Computed values

Crystal & Space group & Case & Theory & Result \\
\hline
WMoTe$_{4}$ & - & 2D form & vdW-DF-cx & electron affinity 3.75 eV \\
Mg$_{4}$Zn$_{3}$O$_{7}$ & C2/m, No. 12 & - & revPBE & mean electron effective mass 0.29 m_e \\